Task: estimate the DFT (r2SCAN) result for CaZrO₃ [R-3, #148].
Answer: density of states effective mass for electrons 11 m0, effective density of states at the conduction band edge at 300 K 9.8e+20 cm⁻³, E_CB2 − E_CB1 0.01 eV, hole effective mass 4.6 m0, density of states effective mass of holes 16 m0 and effective DOS Nv (T = 300 K) 1.6e+21 cm⁻³

Q: What does DFT (r2SCAN) give for the 193Ir Mössbauer spectrum of FeIr₃Al₂ [P4/mmm, #123]?
A: The average isomer shift relative to Ir metal is -0.38 mm/s.

Task: estimate the hybrid DFT (HSE06) result for Li3BiMnO6 [C2].
Answer: theoretical smallest direct gap 3.66 eV and theoretical band gap with SOC 3.62 eV

Task: estimate the r²SCAN+U result for RbCo(SeO₄)₂ [P-1, #2].
Answer: ΔEf -1.10 eV per atom

Task: estimate the DFT (r2SCAN) result for Sr₂ZnAl₂ [C2/m, #12].
Answer: Al–Al nearest-neighbor distance 2.62 Å, nearest-neighbour bond length d(Zn–Al) 2.67 Å, nearest-neighbour bond length d(Sr–Al) 3.28 Å and nearest-neighbour bond length d(Sr–Zn) 3.29 Å

Task: estimate the r²SCAN+rVV10 result for C₁₀H₈BrS₈ [C2/c, #15].
Answer: per-atom electron population of the occupied C(2p) states 3.0, per-atom electron population of the occupied H(1s) states 0.6, occupied H 1s band center relative to the Fermi level -6.41 eV, per-atom electron population of the occupied S(3p) states 3.9, per-atom electron population of the occupied Br(4p) states 5.7 and occupied Br 4p band center relative to the Fermi level -1.23 eV

Task: estimate the DFT (r2SCAN) result for BaCr₂As₂ [I4/mmm, #139].
Answer: bare plasma frequency ωpl 3.07 eV, rms electron group velocity at EF 3.81 ×10⁵ m/s, ρ0λ product 20.5 ×10⁻¹⁶ Ω m², lowest plasma frequency ωp 1.92 eV, ωp,max 3.50 eV and ρ × λ (best axis) 15.4 ×10⁻¹⁶ Ω m²

Q: What does DFT (r2SCAN) give for Sr2Zn4InAl3 [P-4m2]?
A: The unsigned quadrupole coupling constant (QCC) of In is 110 MHz and the highest nuclear quadrupole resonance frequency of indium is 18.3 MHz.

Q: What does DFT (r2SCAN) give for YAgAu [I4mm, #107]?
A: The electric field gradient Vzz at Y is 0.39 ×10²¹ V/m², the Y quadrupolar asymmetry parameter ηQ is 0.00, the electric field gradient Vzz at Ag is -2.14 ×10²¹ V/m² and the Ag quadrupolar asymmetry parameter ηQ is 0.00.

Task: estimate the DFT (r2SCAN) result for V₃Ga₂C [P4₁32, #213] (remark: metallic, and in good metals electrons carry most of the heat).
Answer: K/G 1.65, longitudinal wave speed cL 7.28 km/s, transverse sound velocity 4.22 km/s, mean sound speed 4.68 km/s, Debye characteristic temperature 608 K and glass limit of κ_lat 1.7 W/mK

Q: What does DFT (r2SCAN) give for YRu2Zn2C [P4/mmm]?
A: The DOS at the Fermi level is 0.40 per eV per atom.

Q: What does r²SCAN+rVV10 give for Ni2VSe4 [P-42m]?
A: The largest sphere-integrated spin magnetisation is 0.95 μB.